Calculated properties

Compound  Symmetry  Case  Method  Remark  Result
monoclinic SnGe₁₁  #8  point defect Bi_{Sn}, 1 in every 4 substituted  optB88-vdW  -  average DOS within approximately ±0.4 eV of the Fermi level 0.136 states/eV per atom
monoclinic CdZnGeO₄  #8  -  HSE06 hybrid DFT  -  formation energy per atom -1.42 eV/atom
monoclinic TaWMo₂N₄  #5  point defect W_{Mo}× (site 2 of 2), 24-atom simulation cell, with respect to the elemental phases  SOGGA  doubtful: it includes the strain energy of another functional's geometry  formation enthalpy 0.43 eV
orthorhombic copper germanide  -  -  optB88-vdW  -  computed Eg 0.00 eV
tetragonal CoPdP  #129  (100) slab, 3.6 Å thick  r2SCAN meta-GGA  -  γ_surf 1.76 J m⁻²
trigonal AlSiO₃  #162  -  r2SCAN meta-GGA  -  Voigt–Reuss–Hill shear modulus 97.00 GPa; Young's modulus (Voigt–Reuss–Hill average) 243.9 GPa; stiffness matrix element C11 386.6 GPa; stiffness matrix element C12 99.74 GPa; stiffness matrix element C13 76.31 GPa; stiffness matrix element C33 260.5 GPa
Mo6BiSe8  R-3  P substituting for Se (4-fold site), 1 in 16  GGA-PBEsol  -  average DOS within approximately ±0.4 eV of the Fermi level 0.462 states/eV per atom
Ba2CdAsBi  Cmc21  (110) surface, 4.6 Å film  HSE06 hybrid DFT  -  CBM depth below vacuum 1.88 eV
Ga3AlN3P  P3m1  neutral Ga vacancy (site 4 of 6), 48-atom cell  r2SCAN meta-GGA  -  average DOS within approximately ±0.4 eV of the Fermi level 0.165 states/eV per atom
monoclinic Sr₂SnO₂S₂  #12  point defect Br_{S}, 1 in every 8 substituted  SevenNet-l3i5 (machine-learned potential)  -  energy of substitution -0.29 eV
tetragonal RbSrCl₃  #127  -  mBEEF  -  atomic volume 34.8 Å3/atom
Cu3Au-type VIr₃  -  point defect Cd_{V}, 1 in every 8 substituted  SCAN+rVV10  doubtful: it includes the strain energy of another functional's geometry  energy of substitution 3.51 eV